BiGaBa₂Sb [Pmmn]; r²SCAN+rVV10; N_5d(EF) of Ba in states/(eV·Ba atom): 0.40; N_4s(EF) of Ga in states/(eV·Ga atom): 0.072; N_4p(EF) of Ga in states/(eV·Ga atom): 0.80; N_6s(EF) of Bi in states/(eV·Bi atom): 0.027; N_6p(EF) of Bi in states/(eV·Bi atom): 0.22; N_5s(EF) of Sb in states/(eV·Sb atom): 0.002
AuCu₁₄Ni [Amm2]; r²SCAN; N_3d(EF) of Ni in states/(eV·Ni atom): 0.76; N_3d(EF) of Cu in states/(eV·Cu atom): 0.11; N_5d(EF) of Au in states/(eV·Au atom): 0.097
Pt₄PdMn₅ [Pmmm]; r²SCAN; N_3d(EF) of Mn in states/(eV·Mn atom): 0.042; N_4d(EF) of Pd in states/(eV·Pd atom): 0.026; N_5d(EF) of Pt in states/(eV·Pt atom): 0.031
PtPd₄Mn [Cmmm]; r²SCAN; N_3d(EF) of Mn in states/(eV·Mn atom): 0.14; N_4d(EF) of Pd in states/(eV·Pd atom): 0.63; N_5d(EF) of Pt in states/(eV·Pt atom): 0.68
Ag2Au8Zn [C2/m]; r²SCAN; N_4d(EF) of Ag in states/(eV·Ag atom): 0.048; N_5d(EF) of Au in states/(eV·Au atom): 0.074; N_3d(EF) of Zn in states/(eV·Zn atom): 0.005
GaZnSrBa [F4̄3m]; r²SCAN; N_5d(EF) of Ba in states/(eV·Ba atom): 0.72; N_4d(EF) of Sr in states/(eV·Sr atom): 0.53; N_3d(EF) of Zn in states/(eV·Zn atom): 0.008; N_4s(EF) of Ga in states/(eV·Ga atom): 0.034; N_4p(EF) of Ga in states/(eV·Ga atom): 1.80
Cu₄RhY [F4̄3m]; r²SCAN; N_4d(EF) of Y in states/(eV·Y atom): 1.06; N_4d(EF) of Rh in states/(eV·Rh atom): 0.77; N_3d(EF) of Cu in states/(eV·Cu atom): 0.13
Al₃Sr₃Si₂ [Cmcm]; r²SCAN; N_4d(EF) of Sr in states/(eV·Sr atom): 0.44; N_3p(EF) of Al in states/(eV·Al atom): 0.30; N_3p(EF) of Si in states/(eV·Si atom): 0.12
Dy2Cu2In [P4/mbm]; r²SCAN; N_5d(EF) of Dy in states/(eV·Dy atom): 1.12; N_3d(EF) of Cu in states/(eV·Cu atom): 0.095; N_5s(EF) of In in states/(eV·In atom): 0.023; N_5p(EF) of In in states/(eV·In atom): 0.54
Ga₂InPdSc₄ [R3̄m]; r²SCAN; N_3d(EF) of Sc in states/(eV·Sc atom): 0.64; N_4d(EF) of Pd in states/(eV·Pd atom): 0.30; N_5s(EF) of In in states/(eV·In atom): 0.029; N_5p(EF) of In in states/(eV·In atom): 0.25; N_4s(EF) of Ga in states/(eV·Ga atom): 0.033; N_4p(EF) of Ga in states/(eV·Ga atom): 0.18
Nb₉HfBa₄O₁₈ [P4/mmm]; r²SCAN; N_5d(EF) of Ba in states/(eV·Ba atom): 0.018; N_5d(EF) of Hf in states/(eV·Hf atom): 0.024; N_4d(EF) of Nb in states/(eV·Nb atom): 0.43; N_2p(EF) of O in states/(eV·O atom): 0.027
Ni₈Ge₂Si [Immm]; r²SCAN; N_3d(EF) of Ni in states/(eV·Ni atom): 0.44; N_4s(EF) of Ge in states/(eV·Ge atom): 0.033; N_4p(EF) of Ge in states/(eV·Ge atom): 0.20; N_3p(EF) of Si in states/(eV·Si atom): 0.23
AlPt₆Sr₂B [R3̄m]; r²SCAN; N_4d(EF) of Sr in states/(eV·Sr atom): 0.17; N_5d(EF) of Pt in states/(eV·Pt atom): 0.22; N_3p(EF) of Al in states/(eV·Al atom): 0.27; N_2p(EF) of B in states/(eV·B atom): 0.42
Au₄La₃Ca [I4/mmm]; r²SCAN; N_3d(EF) of Ca in states/(eV·Ca atom): 0.33; N_5d(EF) of La in states/(eV·La atom): 0.96; N_4f(EF) of La in states/(eV·La atom): 0.13; N_5d(EF) of Au in states/(eV·Au atom): 0.092
ordered Ba₁.₅Ca₀.₅Pd [C2/m]; r²SCAN+rVV10; N_5d(EF) of Ba in states/(eV·Ba atom): 0.48; N_3d(EF) of Ca in states/(eV·Ca atom): 0.21; N_4d(EF) of Pd in states/(eV·Pd atom): 0.031
Rh₂GeSb [P2₁/m]; r²SCAN; N_4d(EF) of Rh in states/(eV·Rh atom): 0.18; N_4s(EF) of Ge in states/(eV·Ge atom): 0.018; N_4p(EF) of Ge in states/(eV·Ge atom): 0.12; N_5s(EF) of Sb in states/(eV·Sb atom): 0.029; N_5p(EF) of Sb in states/(eV·Sb atom): 0.13
GaIn₂La₈ [Immm]; r²SCAN; N_5d(EF) of La in states/(eV·La atom): 1.16; N_4f(EF) of La in states/(eV·La atom): 0.12; N_5s(EF) of In in states/(eV·In atom): 0.036; N_5p(EF) of In in states/(eV·In atom): 0.25; N_4s(EF) of Ga in states/(eV·Ga atom): 0.018; N_4p(EF) of Ga in states/(eV·Ga atom): 0.38
Ga₄InPt₃La₂ [P4̄m2]; r²SCAN; N_5d(EF) of La in states/(eV·La atom): 0.72; N_4f(EF) of La in states/(eV·La atom): 0.083; N_5d(EF) of Pt in states/(eV·Pt atom): 0.26; N_5s(EF) of In in states/(eV·In atom): 0.019; N_5p(EF) of In in states/(eV·In atom): 0.26; N_4s(EF) of Ga in states/(eV·Ga atom): 0.034
AuCuBaP [P4/nmm]; r²SCAN; N_5d(EF) of Ba in states/(eV·Ba atom): 0.27; N_3d(EF) of Cu in states/(eV·Cu atom): 0.35; N_5d(EF) of Au in states/(eV·Au atom): 0.038; N_3p(EF) of P in states/(eV·P atom): 0.78
La4NiFe3O12 [P-1]; r²SCAN+U; N_5d(EF) of La in states/(eV·La atom): 0.005; N_4f(EF) of La in states/(eV·La atom): 0.003; N_3d(EF) of Ni in states/(eV·Ni atom): 0.18; N_3d(EF) of Fe in states/(eV·Fe atom): 0.063; N_2p(EF) of O in states/(eV·O atom): 0.075
Ga₄Sr₃Ge₄ [C2/m]; r²SCAN; N_4d(EF) of Sr in states/(eV·Sr atom): 0.27; N_4s(EF) of Ga in states/(eV·Ga atom): 0.058; N_4p(EF) of Ga in states/(eV·Ga atom): 0.19; N_4s(EF) of Ge in states/(eV·Ge atom): 0.020; N_4p(EF) of Ge in states/(eV·Ge atom): 0.16
ZrMgSc₆ [P4/mmm]; r²SCAN; N_3d(EF) of Sc in states/(eV·Sc atom): 1.27; N_4d(EF) of Zr in states/(eV·Zr atom): 1.36
Zn₅Tb₄Ge₆ [Cmc2₁]; r²SCAN; N_5d(EF) of Tb in states/(eV·Tb atom): 0.38; N_3d(EF) of Zn in states/(eV·Zn atom): 0.007; N_4s(EF) of Ge in states/(eV·Ge atom): 0.019; N_4p(EF) of Ge in states/(eV·Ge atom): 0.20
RuTi₃Te₆ [R3̄]; r²SCAN; N_3d(EF) of Ti in states/(eV·Ti atom): 0.82; N_4d(EF) of Ru in states/(eV·Ru atom): 0.48; N_5s(EF) of Te in states/(eV·Te atom): 0.010; N_5p(EF) of Te in states/(eV·Te atom): 0.093